Task: estimate the r²SCAN result for Ga₅Ru₆Sc in Cmmm, No. 65.
Answer: C44 116 GPa, C55 105 GPa and C66 78.4 GPa

Task: estimate the r²SCAN result for Ag₅Cu in P4/mmm, No. 123.
Answer: first-neighbor distance r(Cu–Ag) 2.69 angstrom and first-neighbor distance r(Ag–Ag) 2.87 angstrom

Task: estimate the r²SCAN result for SnRuLa in Pnma, No. 62.
Answer: σ_abs/V for a small spherical nanoparticle in water at λ = 400–700 nm 13 μm²/μm³ and σ_abs/V for a small spherical nanoparticle in water at λ = 700–1350 nm 4.7 μm²/μm³

Task: estimate the r²SCAN result for Ag₅TeO₄ in C2/m, No. 12.
Answer: DOS at EF 0.095 per eV per atom

Q: What does r2SCAN shifted to the HSE06 gap give for IrBa₃KO₆ in R3̄c, No. 167?
A: The refractive index extrapolated to infinite wavelength is 2.26, the electronic contribution to the dielectric constant is 5.10, the n(589 nm) is 1.76, the long-wavelength birefringence is 0.188, the Δn(589 nm) is 0.354 and the photon energy hν at the 1 per micron onset of direct absorption is 1.60 eV.

Task: estimate the r²SCAN result for AlBiF₆ in R3̄, No. 148.
Answer: C15 -17.6 GPa

Q: What does r²SCAN give for Al₂CuSe₄ in I4̄2m, No. 121?
A: The mean atoms-in-molecules (AIM) basin volume for Cu is 15.0 Å³, the mean atoms-in-molecules (AIM) basin volume for Al is 6.3 Å³ and the mean atoms-in-molecules (AIM) basin volume for Se is 34.0 Å³.

Task: estimate the r²SCAN result for Sn₂Pd₆S in P6̄2m, No. 189.
Answer: ε2^inter(0.5 eV) 85, ε2^inter(0.75 eV) 54, ε2^inter(1 eV) 45, ε2^inter(1.25 eV) 33, ε2^inter(1.5 eV) 28 and ε2^inter(2 eV) 16

Q: What does r2SCAN+U give for BiCu2O4 in Fddd?
A: The n(Bi 6s) per atom summed over filled states is 1.6, the DOS-weighted average of E − EF over occupied Bi 6s states is -9.00 eV, the n(Bi 6p) per atom summed over filled states is 1.2, the DOS-weighted average of E − EF over occupied Bi 6p states is -4.78 eV, the n(Cu 3d) per atom summed over filled states is 9.2 and the DOS-weighted average of E − EF over occupied Cu 3d states is -3.93 eV.

Q: What does HSE give for Pu₂AgLiS₄ in P2/m, No. 10?
A: The computed band-gap energy is 1.71 eV.

Task: estimate the r²SCAN result for Sn₃NiMg in Cmmm, No. 65.
Answer: Drude plasma frequency 4.63 eV, root-mean-square Fermi velocity 7.64 ×10⁵ m/s, ρ0 × λ 18.6 ×10⁻¹⁶ Ω m², lowest plasma frequency ωp 3.16 eV, ωp,max 5.50 eV and ρ0λ along the best axis 13.9 ×10⁻¹⁶ Ω m²

Task: estimate the r²SCAN result for ZrRh in Pnma.
Answer: ε2^inter(0.5 eV) 69, ε2^inter(0.75 eV) 54, ε2^inter(1 eV) 38, ε2^inter(1.25 eV) 27, ε2^inter(1.5 eV) 23 and ε2^inter(2 eV) 20

Q: What does r2SCAN+rVV10 give for AgMnI₄O₁₂ in P1̄, No. 2?
A: The n(Ag 4d) per atom summed over filled states is 9.9, the Ag 4d-band center vs. VBM (occupied states) is -1.51 eV, the n(Mn 3d) per atom summed over filled states is 4.9, the Mn 3d-band center vs. VBM (occupied states) is -3.00 eV, the n(I 5p) per atom summed over filled states is 2.1 and the I 5p-band center vs. VBM (occupied states) is -6.16 eV.

Q: What does r²SCAN give for Zn₄ScY in P6/mmm, No. 191?
A: The spectral extent of optical hyperbolicity is 0.00 eV and the average interband ε₂ between 800 and 2500 nm is 35.

Q: What does r2SCAN + SOC give for Ag₃Rb₃P₂ in R3̄m, No. 166?
A: The r2SCAN band gap with spin-orbit coupling is 1.59 eV.

Task: estimate the r²SCAN result for KMnSe₂O₈ in P1̄, No. 2.
Answer: C44 19.7 GPa, C55 17.6 GPa, C66 29.1 GPa, C14 2.9 GPa, C15 9.1 GPa and C16 -10.6 GPa

Q: What does r²SCAN give for AuCuCa₃ in C2/m, No. 12?
A: The mean atoms-in-molecules (AIM) basin volume for Ca is 19.2 Å³, the mean atoms-in-molecules (AIM) basin volume for Cu is 33.1 Å³ and the mean atoms-in-molecules (AIM) basin volume for Au is 46.4 Å³.

Task: estimate the r²SCAN result for ZnRh₂Ni in I4̄m2, No. 119.
Answer: worst-axis resistivity scaling figure of merit ρ0 × λ 18.5 ×10⁻¹⁶ Ω m²

Q: What does r²SCAN give for CuS₃O₉ in Cc, No. 9?
A: The C46 is -0.1 GPa.

Task: estimate the r²SCAN result for Ca4Al6WO16 in I-4.
Answer: calculated density 3.13 g/cc

Q: What does r²SCAN give for Rh2HfGa in Fm-3m?
A: The mean atoms-in-molecules (AIM) basin volume for Rh is 18.2 Å³, the mean atoms-in-molecules (AIM) basin volume for Hf is 12.1 Å³ and the mean atoms-in-molecules (AIM) basin volume for Ga is 12.9 Å³.

Task: estimate the r²SCAN result for IrCu2Al4 in Cmmm.
Answer: ε2^inter(3 eV) 18 and ε2^inter(5 eV) 9.1

Q: What does r²SCAN give for Ni₂FeCr in P4/mmm, No. 123?
A: The Vzz(Cr) is -0.42 ×10²¹ V/m², the electric field gradient asymmetry η at the chromium nucleus is 0.00, the Cr quadrupolar coupling constant CQ (absolute value) is 1.53 MHz, the maximum chromium nuclear quadrupole resonance (NQR) frequency is 0.763 MHz, the Vzz(Fe) is 0.89 ×10²¹ V/m² and the electric field gradient asymmetry η at the iron nucleus is 0.00.

Q: What does r²SCAN give for Ga3Al2 in P-1?
A: The bulk modulus is 69 GPa.